Computed values

A neutral vacant In site (VIn) (site 5 of 7) in monoclinic In7P3AsSb3 in Cm (vs. pure elements, 42 atoms/cell) was studied in r²SCAN+D4+SOC (remark: doubtful: it includes the strain energy of another functional's geometry), where its defect formation enthalpy ΔHf equals 2.1 eV.
Within PBEsol, monoclinic La2AuSi2 in C2/m is found to have a heat of formation of -0.8 eV/atom.
Within PBEsol, monoclinic ordered ZnSi0.5Ge0.5P2 in Pm is found to have an atomic volume of 19 Å^3/atom.
cubic TaSi(001) surface in P213 (slab thickness = 10.0 Å) was studied in HSE06, where its electronic density of states near the Fermi level (within about 0.2 eV) equals 0.263 states/eV per atom.
Within r²SCAN+D3(BJ)-ATM+SOC, an ultrathin sheet of monoclinic Hf2ZrSnS8 in C2/m (3-layer-thick film) is found to have an ionization potential of 6.8 eV.
Within TPSS, an Ag substitutional on Pt (AgPt) in rhombohedral PtPd3Al3Si in R3 (substitution level 1/4) (remark: doubtful: it includes the strain energy of another functional's geometry) is found to have a ΔE_sub of 2.2 eV.
Within r²SCAN+D3(BJ)-ATM, an Y substitutional on Nb (YNb) in hexagonal NbAu2 in P6/mmm (substitution level 1/9) is found to have an electronic density of states near the Fermi level (within about 0.4 eV) of 0.325 states/eV per atom.
Within PET-OMAD-S (machine-learned potential), tetragonal Sr2Pd(101) surface in I4/mcm (slab thickness = 10.1 Å) is found to have a γ_surf of 0.4 J/m².
Within PET-MAD-S 1.6+D3(BJ) (machine-learned potential), monoclinic Hf2Ti2SnS10 in C2/m is found to have a K0 of 39 GPa.
Sc2ZrO in Cmmm was studied in MACE-MPA-0 (machine-learned potential), where its K0 equals 113 GPa.
orthorhombic TiW3(010) surface in Immm (slab thickness = 6.6 Å) was studied in r²SCAN+SOC, where its WF equals 4.8 eV.
tetragonal NiBi2O6 in P42/mnm was studied in PBEsol+DMFT, where its maximum long-time d-shell magnetic moment in the paramagnetic phase equals 1.511 μ_B, its maximum equal-time d-shell moment equals 1.692 μ_B and its ratio of the quasiparticle effective mass to the band mass equals 3.170.
Measurements on bulk TiO2 (anatase, I41/amd) find a smallest direct gap of 3.5 eV. Within HISS, TiO2-II(110) surface in Pbcn (slab thickness = 3.5 Å) is found to have a calculated direct band gap of 5.813 eV.
A Cu substitutional on Ir (CuIr) in orthorhombic Ti3Ir2Si3 in Cmcm (substitution level 1/12) was studied in r2SCAN, where its lattice parameter along the a axis equals 3.806 Å, its unit-cell edge length b equals 10.02 Å, its unit-cell parameter c equals 12.39 Å, its average bond length at the dopant site (4 nearest neighbors) equals 2.344 Å and its lattice volume change on a per-atom basis equals -0.383 %.
Within MACE-MPA-0 (machine-learned potential), monoclinic CoPdAs6 in C2/m is found to have a K0 of 106 GPa.
Within PBEsol, tetragonal NiAu in P4/nmm (remark: doubtful) is found to have a MAE (positive for easy axis) of 0.119 meV atom⁻¹.
Within optPBE-vdW, a neutral Ga-on-Ti antisite (site 2 of 3) in Ti5VGa6 in Immm (36-atom cell) is found to have an electronic density of states near the Fermi level (within about 0.4 eV) of 0.666 states/eV per atom.
tetragonal Ba2NiO4(001) surface in I4/mmm (slab thickness = 6.4 Å) was studied in r²SCAN+rVV10, where its WF equals 3.1 eV.
Within TM, monoclinic InGaS2Se(010) surface in Cm (slab thickness = 7.6 Å) is found to have an EA of 4.1 eV.
tetragonal CaRhSiN in P4/nmm was studied in GAM, where its electronic density of states near the Fermi level (within about 0.2 eV) equals 0.167 states/eV per atom.
Sn substituting for V in scheelite-type LuVO4 in I41/a (1 in 4) was studied in vdW-DF2, where its M_tot per cell equals 1 μ_B and its maximum local spin moment equals 0.115 μ_B.
Within WC, hexagonal ScInAl(11-20) surface in P-6m2 (slab thickness = 13.9 Å) is found to have an electronic density of states near the Fermi level (within about 0.2 eV) of 0.536 states/eV per atom.
The (100) surface plane of avogadrite (KBF4) in Pnma (slab thickness = 8.6 Å) was studied in HISS, where its calculated direct band gap equals 10.44 eV.
Within PBEsol, a Br substitutional on Te (BrTe) (site 2 of 3) in monoclinic ordered ZnSe0.5Te0.5 in Cm (substitution level 1/9) (remark: doubtful) is found to have a ΔE_sub of 0.6 eV.
Within HSE06, an I substitutional on S (IS) (site 3 of 8) in trigonal ordered Cd0.625Hg0.375S in P3m1 (substitution level 1/24) (remark: doubtful: it includes the strain energy of another functional's geometry) is found to have a ΔE_sub of 0.8 eV.
Within r2SCAN, neutral antisite In on the As sublattice (InAs) in rock salt InAs (32-atom supercell, In-rich conditions) (remark: doubtful) is found to have a defect formation enthalpy ΔHf of -0.1 eV.
Within PBEsol, a slab cut parallel to the (001) plane of Sr3Rh4Zn2 (~8 Å thick, indexed on the ordered crystal's axes, outermost Rh replaced by Pd) (remark: doubtful) is found to have an electronic density of states near the Fermi level (within about 0.2 eV) of 0.749 states/eV per atom.
Within r2SCAN, the (010) surface of Mg2GeSiO6 in P21/c (5.0 Å film) is found to have a γ_surf of 1.3 J/m².
A neutral vacant Bi site (VBi) in cubic Zr4Bi3 in I-43d (28-atom supercell, Zr-rich conditions) was studied in r2SCAN, where its defect formation enthalpy ΔHf equals 0.9 eV.
Within r²SCAN+D3(BJ), trigonal ordered In0.5Ga0.5As0.25Sb0.75(11-20) surface in P3m1 (slab thickness = 11.0 Å) is found to have an EA of 4.0 eV.
VPd3 in Pm-3m was studied in mBEEF, where its heat of formation equals -0.3 eV/atom.
Within r²SCAN+D3(BJ)-ATM, P substituting for Se (next to 2 Hf and 1 Ti) in Hf3TiS5Se3 in Cm (1 in 9) (remark: doubtful) is found to have a ΔE_sub of 2.2 eV.